Calculations on a surface Ru atom (bonded to 9 Ru, and to Si of the adsorbate; level with the adsorbate-free surface's top heavy atom) beside reacted SiMe3Cl (split into C3H9Si (on Ru) and Cl (on Ru)) on clean (0001) surface of ruthenium (adsorbed at an areal density of 0.99/nm²) with r²SCAN+rVV10 (remark: other products may be lower) yield a smallest bond length d(Ru–Ru) of 2.59 Å, a longest Ru-Ru bond distance of 2.75 Å and a r(Ru_surf–Si_ads) of 2.46 Å.